{"compound": "cyclo[C(CH(CH3)2)CH2CH2CH(CH3)CHCH] adsorbed on Ru(10-15)", "method": "r²SCAN+rVV10//rev-vdW-DF2", "remark": "the same calculation in rev-vdW-DF2 missed its lab check", "formation energy with CH₄(g) and H₂(g) as reference states [eV]": 5.86}
{"compound": "adsorbed OH on Mo(110) with preadsorbed O at 10.7 atoms/nm²", "system": "periodic surface cell of 1.12 square nanometres", "method": "rev-vdW-DF2", "remark": "this method missed its lab check on clean surfaces; the layer has a lower arrangement that the search missed", "formation energy with H₂O(g) and H₂(g) as reference states [eV]": -1.31, "adsorption energy penalty vs. the clean surface (positive = weaker binding) [eV]": 0.10}
{"compound": "Cl_i defect in amorphous In-Ga-Zn oxide, cation ratio In:Ga:Zn = 2:3:1", "system": "averaged across sites, E_F at the CBM, relative to half the Cl₂ energy", "method": "HSE06 (relaxed in HSE06)", "remark": "a learned potential made the glass; not checked against measurements", "ΔE_f (charge -1) [eV]": -0.60}
{"compound": "CH₂NHC on Ni-terminated δ-Ni₂Si(100), axes b < a < c", "method": "rev-vdW-DF2", "remark": "this method missed its lab check", "E_form (ref. CH₄(g), NH₃(g), H₂(g)) [eV]": 3.25}
{"compound": "N on O's site in amorphous In-Ga oxide (In:Ga = 1:5)", "system": "at an O site originally bonded to Ga at 1.80 Å, Ga at 1.85 Å, Ga at 1.95 Å, Fermi level at the conduction band minimum, against ½N2 and ½O2", "method": "DFT-r2SCAN", "remark": "a learned potential made the glass; not checked against measurements, and a related check on crystals missed; a single hole may be bound too weakly; one site in one model", "ΔE_f (charge 0) [eV]": 4.75}
{"compound": "near-interface O vacancy in the nitrided SiO₂/4H-SiC system on the polar (0001) and (000-1) faces", "system": "5.5 Å into the amorphous SiO2 from interface 1, the Si face, (0001), of 4H-SiC against nitrided SiO2, at a site bonded to 2 Si, Fermi level at the VBM of 4H-SiC, against O2 molecules", "method": "HISS", "remark": "one site in one model; not converged with the cell's size; not checked against measurements", "ΔE_f, charge state +2 [eV]": 5.13, "ΔE_f, charge state +1 [eV]": 6.46}
{"compound": "CHCHCHCHCHCH/Co(0001)", "method": "RPBE//rev-vdW-DF2", "remark": "the same calculation in rev-vdW-DF2 missed its lab check", "formation energy with CH₄(g) and H₂(g) as reference states [eV]": 7.94}
{"compound": "one N atom replacing one O atom in amorphous In-Ga-Zn oxide (In:Ga:Zn atomic ratio 1:4:1)", "system": "on a threefold O site with Ga (1.87, 2.10 Å) and In (2.18 Å) neighbors in the defect-free host, Fermi energy at the conduction band edge, with respect to ½N₂ and ½O₂", "method": "DFT-HSE06", "remark": "a learned potential made the glass; not checked against measurements, and a related check on crystals missed; a single hole may be bound too weakly; one site in one model", "ΔE_f (charge 0) [eV]": 4.29}
{"compound": "CH₃CC* on Si-terminated TiSi₂(021) (C49 phase, cell with a < c < b)", "method": "optB88-vdW//rev-vdW-DF2", "remark": "the same calculation in rev-vdW-DF2 missed its lab check", "formation energy with CH₄(g) and H₂(g) as reference states [eV]": 3.02}
{"compound": "Si(CH₃)₃ adspecies on the Al termination of CuAl₂(001) (theta phase)", "method": "r²SCAN+rVV10//rev-vdW-DF2", "remark": "the same calculation in rev-vdW-DF2 missed its lab check", "E_form (ref. CH₄(g), SiH₄(g), H₂(g)) [eV]": 0.40}
{"compound": "cyclo[C(CH2CH3)CH2CH2CHCH] adsorbed on Al/Ir-terminated IrAl(110)", "method": "rev-vdW-DF2", "remark": "this method missed its lab check", "formation energy with CH₄(g) and H₂(g) as reference states [eV]": 5.05}
{"compound": "F on O's site in amorphous In-Ga oxide (In:Ga = 3:1)", "system": "mean over sites, Fermi level at the conduction band minimum, against ½F2 and ½O2", "method": "DD-PBE0", "remark": "a learned potential made the glass; not checked against measurements; some sites trap no further electrons; some of its traps are shallow in r2SCAN, and may ionise in a larger cell", "ΔE_f (charge -1) [eV]": 1.22}
{"compound": "one N atom replacing one O atom in amorphous In-Zn oxide (In:Zn atomic ratio 2:1)", "system": "at an O site originally bonded to Zn at 1.87 Å, In at 2.04 Å, Zn at 2.05 Å, Fermi level at the conduction band minimum, against ½N2 and ½O2", "method": "DFT-r2SCAN", "remark": "a learned potential made the glass; not checked against measurements, and a related check on crystals missed; one site in one model; in a larger cell the conduction band may take its electrons", "ΔE_f (charge +1) [eV]": 4.66, "ΔE_f (charge -1) [eV]": 4.56}
{"compound": "(CH3)3CNH adsorbed on N/Ti-terminated TiN(100)", "method": "RPBE//rev-vdW-DF2", "remark": "the same calculation in rev-vdW-DF2 missed its lab check", "E_form (ref. CH₄(g), NH₃(g), H₂(g)) [eV]": 3.57}
{"compound": "adsorbed CHCHC on Rh(111) with preadsorbed I at 3.0 atoms/nm²", "system": "periodic surface cell of 1.01 square nanometres", "method": "r²SCAN+rVV10//rev-vdW-DF2", "remark": "the same calculation in rev-vdW-DF2 missed its lab check on clean surfaces; the slab's lower magnetic state isn't used", "formation energy with CH₄(g) and H₂(g) as reference states [eV]": 3.49, "adsorption energy penalty vs. the clean surface (positive = weaker binding) [eV]": 0.17}
{"compound": "Al(C₂H₅)₃Br on Al-terminated γ-TiAl(110)", "method": "RPBE//rev-vdW-DF2", "remark": "the same calculation in rev-vdW-DF2 missed its lab check", "ΔE_f [Al(s), HBr(g), CH₄(g), H₂(g) reference] [eV]": 3.70}